Simulation summary

## CaMgPb [Pnma], r²SCAN geometry, b < a < c setting
r2SCAN + Boltzmann transport with a constant mean free path results
remark: this method missed its lab check; its Fermi surface is small, so slight doping could change this greatly; the bands' parts of the mean Hall coefficient nearly cancel, so unequal scattering could change even its sign
ordinary weak-field Hall coefficient at 295 K (negative if electron-like) (field along a): -687 ×10⁻¹⁰ m³/C
ordinary weak-field Hall coefficient at 295 K (negative if electron-like) (field along b): 425 ×10⁻¹⁰ m³/C
ordinary weak-field Hall coefficient at 295 K (negative if electron-like) (field along c): 312 ×10⁻¹⁰ m³/C
ordinary weak-field Hall coefficient at 295 K (negative if electron-like) (averaged over directions): 16.8 ×10⁻¹⁰ m³/C

## zircon-type hafnium silicate, P_Si-H_i associate, charge 0, Cs symmetry, local vibrational mode: the 2nd highest of 6, a bend or wag of H across its bond to P
r²SCAN results
share of the mode's kinetic energy (on the defect's H): 0.94
share of the mode's kinetic energy (on an O 1.63 Å from the defect's P): 0.03
angle of the motion from the c axis (for the defect's H): 29 degrees

## Si2N2O glass, one H2 molecule
r2SCAN+rVV10 results
remark: not checked against measurements; a learned potential made the glass
solution energy at the lowest site (from the free gas, negative if bound, median over 5 cells): -0.07 eV
solution energy at the lowest site with zero-point energy (from the free gas, negative if bound, median over 5 cells): 0.03 eV

## clean (0001) facet of Co, reaction [C5H7O2]* + MoO2Cl2 → Cl* + [C5H7O2]MoO2Cl* at a full inhibitor layer of acetylacetone (enol) (bound by Hacac → C5H7O2* + ½ H2; 2.7 per nm²), cell footprint 1.47 nm²
optB88-vdW//r2SCAN+rVV10 results
remark: not checked against measurements; a structure isn't fully relaxed; from a constrained structure, not a true saddle
transition-state energy (relative to the separated reactants): -0.18 eV